First-principles data

Nb4Ca3CsO13 [#26] by r2SCAN meta-GGA -> weighted surface energy of the Wulff shape 0.55 J m⁻², largest {hkl} Wulff area fraction 66 %, flatness of the equilibrium crystal shape 3.62, elongation of the Wulff polyhedron 1.01, sphericity of the equilibrium crystal shape 0.69, E_f of a 5 nm nanoparticle -2.995 eV atom⁻¹
BiLa3N [#194] by r2SCAN+rVV10 -> weighted surface energy of the Wulff shape 0.86 J m⁻², largest {hkl} Wulff area fraction 42 %, flatness of the equilibrium crystal shape 1, elongation of the Wulff polyhedron 1.32, sphericity of the equilibrium crystal shape 0.95, E_f of a 5 nm nanoparticle -1.019 eV atom⁻¹
RbZr2SeS3 [Cmcm] by r2SCAN+rVV10 -> weighted surface energy of the Wulff shape 0.43 J m⁻², elongation of the Wulff polyhedron 1.03, E_f of a 5 nm nanoparticle -1.608 eV atom⁻¹
Be [P63/mmc], face: (0 0 1) by r2SCAN+rVV10 -> weighted surface energy of the Wulff shape 1.89 J m⁻², largest {hkl} Wulff area fraction 45 %, flatness of the equilibrium crystal shape 1, elongation of the Wulff polyhedron 1.07, sphericity of the equilibrium crystal shape 0.93, E_f of a 5 nm nanoparticle 0.152 eV atom⁻¹ [expt.: Be (hcp, P63/mmc): mean surface energy = 1 J/m²]
RhPd3Si2 [Pn-3m] by r2SCAN meta-GGA -> weighted surface energy of the Wulff shape 1.50 J m⁻², largest {hkl} Wulff area fraction 63 %, flatness of the equilibrium crystal shape 1, elongation of the Wulff polyhedron 1, sphericity of the equilibrium crystal shape 0.93, E_f of a 5 nm nanoparticle -0.544 eV atom⁻¹
Ca4LaCu4O8Cl2 [I4/mmm] by r2SCAN+rVV10 -> weighted surface energy of the Wulff shape 0.59 J m⁻², largest {hkl} Wulff area fraction 65 %, elongation of the Wulff polyhedron 1
GaVO4 [C2/m] by r2SCAN meta-GGA -> weighted surface energy of the Wulff shape 0.60 J m⁻², largest {hkl} Wulff area fraction 41 %, flatness of the equilibrium crystal shape 1.48, elongation of the Wulff polyhedron 1.03, sphericity of the equilibrium crystal shape 0.85, E_f of a 5 nm nanoparticle -2.248 eV atom⁻¹
Pd5Sb [#12] by r2SCAN meta-GGA -> weighted surface energy of the Wulff shape 1.35 J m⁻², largest {hkl} Wulff area fraction 27 %, flatness of the equilibrium crystal shape 1.02, elongation of the Wulff polyhedron 1.01, sphericity of the equilibrium crystal shape 0.94, E_f of a 5 nm nanoparticle -0.145 eV atom⁻¹
BaCu2O4 [Imma], face: (0 3 1) by r2SCAN+U -> weighted surface energy of the Wulff shape 0.59 J m⁻², largest {hkl} Wulff area fraction 81 %, flatness of the equilibrium crystal shape 1.01, sphericity of the equilibrium crystal shape 0.75, E_f of a 5 nm nanoparticle -1.289 eV atom⁻¹, contribution of {031} to the surface area of the equilibrium crystal shape (ECS) 0.0 %
ordered Zr0.5Ti0.5B2 [#191] by r2SCAN meta-GGA -> weighted surface energy of the Wulff shape 3.19 J m⁻², flatness of the equilibrium crystal shape 1.03, elongation of the Wulff polyhedron 1, sphericity of the equilibrium crystal shape 0.94, E_f of a 5 nm nanoparticle -0.831 eV atom⁻¹
CsRb3V4F12 [P63/mmc] by r2SCAN+U -> weighted surface energy of the Wulff shape 0.40 J m⁻², largest {hkl} Wulff area fraction 53 %, flatness of the equilibrium crystal shape 1, elongation of the Wulff polyhedron 2.6, sphericity of the equilibrium crystal shape 0.83, E_f of a 5 nm nanoparticle -2.961 eV atom⁻¹
Ti9Zn2CdHgN8 [#156] by r2SCAN meta-GGA -> weighted surface energy of the Wulff shape 0.86 J m⁻², largest {hkl} Wulff area fraction 69 %, flatness of the equilibrium crystal shape 4.21, elongation of the Wulff polyhedron 1, sphericity of the equilibrium crystal shape 0.64, E_f of a 5 nm nanoparticle -1.391 eV atom⁻¹
HfSiSe [#164] by r2SCAN+rVV10 -> weighted surface energy of the Wulff shape 0.37 J m⁻², largest {hkl} Wulff area fraction 63 %, flatness of the equilibrium crystal shape 4.09, elongation of the Wulff polyhedron 1, sphericity of the equilibrium crystal shape 0.67, E_f of a 5 nm nanoparticle -0.764 eV atom⁻¹
Ir2Ru [#194] by r2SCAN meta-GGA -> weighted surface energy of the Wulff shape 2.69 J m⁻², largest {hkl} Wulff area fraction 45 %, flatness of the equilibrium crystal shape 1.21, elongation of the Wulff polyhedron 1, sphericity of the equilibrium crystal shape 0.93, E_f of a 5 nm nanoparticle 0.298 eV atom⁻¹
Hf5Th3Sr2N10 [#12] by r2SCAN meta-GGA -> weighted surface energy of the Wulff shape 1.05 J m⁻², largest {hkl} Wulff area fraction 59 %, flatness of the equilibrium crystal shape 1.37, elongation of the Wulff polyhedron 1.06, sphericity of the equilibrium crystal shape 0.79, E_f of a 5 nm nanoparticle -1.569 eV atom⁻¹
Ga2Na2SiSe6 [#140] by r2SCAN+rVV10 -> weighted surface energy of the Wulff shape 0.34 J m⁻², largest {hkl} Wulff area fraction 51 %, flatness of the equilibrium crystal shape 1, elongation of the Wulff polyhedron 2.8, sphericity of the equilibrium crystal shape 0.82, E_f of a 5 nm nanoparticle -0.804 eV atom⁻¹